[optB88-vdW//rev-vdW-DF2] RuAl [Pm-3m], (110) surface (remark: not checked against measurements): surface energy = 2.33 J/m²
[r2SCAN+rVV10] bare Cu(111), reaction Hf(OiPr)4 → C12H27HfO4* + H* (by C-H scission; Hf(OiPr)4 = tetraisopropoxohafnium) at a full inhibitor layer of acetylacetone (enol) (bound by Hacac → C5H7O2* + ½ H2; 2.7 per nm²), 1.48 nm² cell (remark: an unconfirmed saddle; the inhibitors move aside, over an unknown barrier): reacting C-H distance at the transition state = 1.74 Å, reacting H-Cu distance at the transition state = 1.75 Å, reacting C-Cu distance at the transition state = 4.53 Å
[r2SCAN+rVV10] CF adsorbate on non-crystalline Al2O3 with an areal density of 7.2 OH groups per nm², molecular adsorbate, areal density 0.90 nm⁻² (remark: one small patch, and a learned potential made the glass; the surface is metastable, as it has a lower form; at best metastable, as a reacted form is lower in r2SCAN+rVV10; a bond of the surface opens): net Bader charge on the adsorbate = -0.21 e, vacuum level shift on adsorption = 0.28 eV, magnitude of the adsorbate's Hirshfeld spin moment = 0.68 μB
[RPBE on r2SCAN geometries] titanium trialuminide (TiAl3) [I4/mmm, No. 139], vacancy-assisted Pt migration, on the Al sublattice, in a pair with one Al vacancy (remark: the same calculation in r2SCAN missed its lab check; an upper bound): activation energy of diffusion at a fixed vacancy concentration = 1.05 eV
[ωB97M-V//PBE0-D3(BJ) in PySCF] the gas-phase reaction [NbH5]2 → 2 NbH5 (remark: not checked against measurements; unsure, as CCSD(T) disagrees): dissociation enthalpy at 298 K = 266.3 kJ/mol
[r2SCAN+rVV10//rev-vdW-DF2] Al(N(CH3)2)(Me-amd) adsorbed on Al/Sc-terminated Al3Sc(111), Me-amd: N,N'-dimethylacetamidinate (remark: the same calculation in rev-vdW-DF2 missed its lab check): formation energy (against Al(s), CH4(g), NH3(g) and H2(g)) = 4.11 eV
[LAK on r2SCAN geometries] amorphous InGaZnO4 with a low mass density of 5.24 g cm⁻³, In atom (neighbours O at 2.02, 2.04, 2.12 and 2.13 Å; nearest metal Ga at 3.17 Å; 2.48 Å from the defect) at an O vacancy (charge +2; the missing O was bonded to 1 In, 2 Ga and 1 Zn; nearest metals Ga at 1.9 Å, Ga at 2.0 Å, Zn at 2.1 Å, In at 2.5 Å and Zn at 3.7 Å) (remark: such values missed their lab check, which had only other elements; a learned potential made the glass; includes a lasting rearrangement of the glass): quadrupole coupling C_Q of ¹¹⁵In = -319 MHz, field-gradient asymmetry η = 0.25
[HSE06 ΔSCF on r2SCAN+rVV10 geometries] dried a-SiO2 slab with a free OH coverage of 1.4 nm⁻² and strained Si exposed at the surface, C atom (bonded to 3 H and C; one of 4 alike) of intact adsorbed Hf(NEtMe)4, surface coverage 0.69 nm⁻² (remark: its lab check passed, but had no case like this; one small patch, and a learned potential made the glass; the surface is metastable, as it has a lower form; at best metastable, as a reacted form is lower): core-level C 1s binding energy (from the vacuum level of the adsorbate-free surface, calibrated to one measured line) = 290.20 eV